{"compound": "hexagonal La2O3", "space_group": "P-3m1", "system": "Ge on La's site, charge 0, spin 1/2, about C3v symmetry, nucleus: La with 7 O at 2.34 to 2.78 Å, 6.65 Å from the atom with the most spin", "method": "DD-PBE0 on HSE06 geometries", "remark": "this charge is never the stable one; the isotropic part lacks core polarization", "isotropic HFCC for lanthanum-139 [MHz]": 5.79, "axial component T of the ¹³⁹La A-tensor (A∥ = a_iso + 2T) [MHz]": 0.13}